| compound | system | functional | remark | switching barrier [meV per 5-atom cell] |
|---|---|---|---|---|
| 1L-Ga2Se3 (α-In2Se3 type) | at +4% biaxial strain, uniform polarization reversal at fixed lattice | r2SCAN+rVV10 | not checked against measurements | 12.55 |
| an α-In2Se3-type monolayer of Ga2S3 | at -1% biaxial strain, uniform polarization reversal at fixed lattice | LDA | not checked against measurements | 112.32 |
| monolayer of In2Se3 based on the α-In2Se3 structure | at +1% biaxial strain, uniform polarization reversal at fixed lattice | r²SCAN | not checked against measurements | 79.74 |